Task: estimate the TASK result for LiAlC2N4 [No. 12].
Answer: computed energy difference ΔE_g between the smallest direct and fundamental band gaps in TASK 0.41 eV